Computed values

At the r2SCAN level, Na2NiSnO4 (P2/m) shows a largest on-site spin moment of 1.649 μB.
At the LDA level, a neutral cadmium antisite on the zinc site (CdZn) in Zn2CdMg2Se5 (No. 119) (relative to the pure elements, supercell of 30 atoms) (remark: doubtful: it includes the strain energy of another functional's geometry) shows a formation energy E_f of 0.14 eV.
According to PBEsol, a neutral Zn-on-Ca antisite in CaZnSi (P63/mmc) (24-atom cell, from the pure elements) has a formation energy E_f of 2.73 eV.
According to AM05, magnesium-site silver (AgMg) (site 1 of 2) in ordered Mg0.4Cd0.6S (No. 160) (1 of 8 replaced) (remark: doubtful: the moment doesn't fit the electron count, so bands are partly filled on this k-mesh) has a net spin magnetisation per cell of 0.555 μB and a largest on-site spin moment of 0.109 μB.